Calculated properties

δ-Al3Ni2, aluminum-site lead (11-fold site), 1 out of 18 | PET-MAD-S 1.6 (machine-learned potential) | substitution energy 1.83 eV
Hf2MoZn2 (Cmmm, orthorhombic), molybdenum-site tungsten, 1 out of 7 | PET-OMat-S (machine-learned potential) | substitution energy 0.31 eV
hexagonal GaTe (P63/mmc), S substituting for Te, 1 in 16 | MACE-MPA-0 (machine-learned potential) (remark: doubtful: it includes the strain energy of another functional's geometry) | substitution energy -0.35 eV
Ga3BAs4 (P1, triclinic), boron-site mercury, 1 out of 4 | HSE06 (remark: doubtful: it includes the strain energy of another functional's geometry) | substitution energy 0.06 eV
CaF2-type PtAl2, platinum-site silicon, 1 out of 8 | PBEsol | substitution energy 1.83 eV
Pb6SnS7 (Immm, orthorhombic), sulfur-site chlorine (site 4 of 4), 1 out of 14 | r2SCAN (remark: doubtful) | substitution energy -0.10 eV
SnSb3 (Pmm2), Si substituting for Sb (next to 2 Sb and 4 Sn), 1 in 24 | PBEsol (remark: doubtful: it relaxed to a cell whose proportions differ from the given one's by over 8%) | substitution energy 0.80 eV
In3Ga2N5 (I-4m2, tetragonal), gallium-site germanium, 1 out of 10 | MACE-MPA-0 (machine-learned potential) | substitution energy 0.78 eV
Ba5Sb4 (P2_1/c, monoclinic), barium-site potassium (site 1 of 3), 1 out of 20 | PBEsol | substitution energy 1.25 eV
B20 FeSi, iron-site osmium, 1 out of 16 | r2SCAN | substitution energy 0.02 eV
geikielite (MgTiO3) (R-3), Ga substituting for Mg, 1 in 8 | HSE06 (remark: doubtful: it includes the strain energy of another functional's geometry) | substitution energy 3.89 eV
Zn2HfO4 (C2/m, monoclinic), zinc-site antimony, 1 out of 10 | SevenNet-0 (machine-learned potential) | substitution energy 2.14 eV
H4MnO2Cl2 (C2/m, monoclinic), chlorine-site selenium, 1 out of 8 | PBEsol (remark: not the ground state) | substitution energy 1.97 eV
In3GaAs4 (P-4m2, tetragonal), indium-site zinc (site 3 of 3), 1 out of 12 | LDA (remark: doubtful: it includes the strain energy of another functional's geometry) | substitution energy 0.53 eV
pyrochlore In2Si2O7, indium-site bismuth, 1 out of 8 | r²SCAN+rVV10 | substitution energy 2.27 eV
FrPbSb (C2/m, monoclinic), antimony-site tin, 1 out of 12 | r2SCAN | substitution energy 0.79 eV
fergusonite LuNbO4 (C2/c, monoclinic), lutetium-site lead, 1 out of 4 | PET-OMat-S (machine-learned potential) | substitution energy 7.87 eV
Zr3TiN4 (I4/mmm, tetragonal), nitrogen-site carbon (next to 1 Ti and 5 Zr), 1 out of 16 | SevenNet-l3i5 (machine-learned potential) | substitution energy 1.50 eV
La4GeAs2 (I-42d, tetragonal), germanium-site lead, 1 out of 4 | r²SCAN+rVV10 | substitution energy 0.55 eV
AuSnBi (P3m1), Li substituting for Sn, 1 in 9 | r2SCAN (remark: doubtful) | substitution energy -0.47 eV
SrAuSbSe3 (P2_1/m, monoclinic), strontium-site sodium, 1 out of 4 | r2SCAN | substitution energy 2.45 eV
ZrSe2 (P4/nmm, tetragonal), selenium-site antimony (8-fold site), 1 out of 16 | LDA (remark: doubtful: it includes the strain energy of another functional's geometry) | substitution energy 1.91 eV
BaZnPb (P6_3/mmc, hexagonal), zinc-site magnesium, 1 out of 8 | PET-OMat-S (machine-learned potential) | substitution energy 0.11 eV
Zr6AuGa (Pm-3), Si substituting for Ga, 1 in 4 | r²SCAN+SOC | substitution energy -0.25 eV